Simulation summary

Q: What does r2SCAN+SOC give for the (001) tetragonal NaPoSe2 surface (I4_1/amd, tetragonal) (11.9 Å thick film)?
A: The vacuum work function is 4.6 eV.

Q: What does v2-sregTM give for the (10-10) trigonal intermetallic HgBi2 surface (P-3m1, trigonal) (3.9 Å thick film)?
A: The vacuum work function is 4.3 eV.

Q: What does optPBE-vdW give for the (110) tetragonal intermetallic LaYGa2 surface (P4/mmm, tetragonal) (20.5 Å thick film)?
A: The vacuum work function is 3.4 eV.

Q: What does DFT (r2SCAN) give for the (100) tetragonal magnesium nickel phosphide MgNi2P2 surface (I4/mmm, tetragonal) (11.5 Å thick film)?
A: The vacuum work function is 4.5 eV.